[r²SCAN] Zn23Be2S24 in Cm: magnetic moment = 0.00 μB/atom
[r²SCAN] Hf4C3 in Pm-3m: magnetic moment = 0.00 μB/atom
[r²SCAN] PuV2O7 in Pa-3, No. 205 (remark: the magnetic order is undecided): magnetic moment = 0.40 μB/atom
[r²SCAN] TiNi2Cu in P63/mmc: magnetic moment = 0.10 μB/atom
[r2SCAN+D4] Bi2ZnO4 in Ccce: magnetic moment = 0.00 μB/atom
[r2SCAN+rVV10] ordered Sn0.125Si0.875 in P6_3mc, No. 186: magnetic moment = 0.00 μB/atom
[r2SCAN+rVV10] RbK3Lu3HfO7N in Pmc2_1, No. 26: magnetic moment = 0.00 μB/atom
[r²SCAN] BaCaSiO4 in P2_12_12_1, No. 19: magnetic moment = 0.00 μB/atom
[r2SCAN+rVV10] SnGe4Si in P4_2/n, No. 86: magnetic moment = 0.00 μB/atom
[r²SCAN] HfCoGe in Pnma: magnetic moment = 0.31 μB/atom
[r²SCAN] FeRuIrGe in P2_1/m, No. 11: magnetic moment = 0.00 μB/atom
[r2SCAN+rVV10] K2LuHfO3N in Pnma, No. 62: magnetic moment = 0.00 μB/atom
[r²SCAN] NaCaAlGeO5 in P2_1, No. 4: magnetic moment = 0.00 μB/atom
[r2SCAN+rVV10] Cs3Cu2Br5 in Pnma: magnetic moment = 0.00 μB/atom
[r²SCAN] ScTiNiSi2 in Pmmn, No. 59: magnetic moment = 0.00 μB/atom
[r²SCAN] Zr25Pd3Ge12 in I4/mcm, No. 140 (remark: the magnetic order is undecided): magnetic moment = 0.15 μB/atom
[r2SCAN+rVV10] La5IrAs4 in I4/m, No. 87: magnetic moment = 0.00 μB/atom
[r²SCAN] K2Li2TiO4 in P2_1/c, No. 14: magnetic moment = 0.00 μB/atom
[r2SCAN+rVV10] Bi15MoAs8S12 in P3m1 (remark: the magnetic order is undecided): magnetic moment = 0.08 μB/atom
[PBEsol] CsPd14AgBS2 in P1, No. 1: magnetic moment = 0.00 μB/atom
[r²SCAN] TaAu2 in I4/mmm, No. 139: magnetic moment = 0.00 μB/atom
[r2SCAN+U] ZnNiPt3O8 in R-3m: magnetic moment = 0.00 μB/atom
[r²SCAN] K2Mg2Te3 in Cmme, No. 67: magnetic moment = 0.00 μB/atom
[r²SCAN] Rh4HgZnTe2 in P4mm, No. 99: magnetic moment = 0.00 μB/atom